First-principles data

CoNi$_2$Sr (R-3m), (11-20)-oriented surface, 6.0 Å film by DFT (LDA) → net spin moment 0.6 μB per atom
MoMnFeAl (F-43m), (110) surface, 8.2 Å film by DFT (r2SCAN) (remark: doubtful) → net spin moment 1.2 μB per atom
PtPu$_2$ (Pnma), (001)-oriented surface, 18.4 Å film by DFT (LDA) → net spin moment 3.8 μB per atom
AuMn$_4$Rh$_3$Sb$_4$ (P-43m) by DFT (LDA) → net spin moment 1.2 μB per atom
CoCrTi$_2$ (Fm-3m), (110)-oriented surface, 4.2 Å film by DFT-PBEsol → net spin moment 0.6 μB per atom
double perovskite Ca$_2$FeO$_6$Os (P2$_1$/c), (010)-oriented surface, 11.0 Å film by hybrid DFT (HSE06) (remark: doubtful) → net spin moment 0.2 μB per atom
NiFe (P4/nmm), (100) surface, 4.9 Å film by DFT-PBEsol → net spin moment 1.7 μB per atom
Hg$_4$Mg$_2$MnTe$_8$Zn (I-42m) by HISS → net spin moment 0.3 μB per atom